{"formula": "AgCuZnSnTe4", "sg": "I-4", "case": "(110) surface", "xc": "r2SCAN+rVV10", "surface energy γ [J/m2]": 0.49}
{"formula": "Ba3Sn2", "sg": "P4/mbm", "case": "temperature: 300, mass of: Sn, mass: 28.0", "xc": "Boltzmann equation in the hybrid HSE06, with Sn's mass set to 28", "HSE06-BTE average phonon linewidth normalized by frequency at 300 K with mass substitution on one element [%]": 1.57, "relative coherence contribution to the lattice thermal conductivity at 300 K (BTE, HSE06, mass of one element modified) [%]": 3.46, "Γ_4ph/Γ_total of heat-carrying modes (300 K, BTE, HSE06, modified mass for one element) [%]": 30.7, "MFP above which phonons carry half of the heat at 300 K (HSE06 Boltzmann transport, mass of one element altered) [nm]": 24.4}